DFT results

Compound & Symmetry & Theory & Result \\
\hline
TaNS & R$\bar{3}$m & optPBE-vdW & ΔH$_{f}$ -1.19 eV atom⁻¹ \\
TiNbB$_{2}$ (titanium niobium boride) & Pm & MS-PBEl & density of states within about 0.4 eV of the Fermi energy 0.384 states/eV per atom; mixing energy relative to NbB and TiB in the Cmcm structure -8.161 meV per atom \\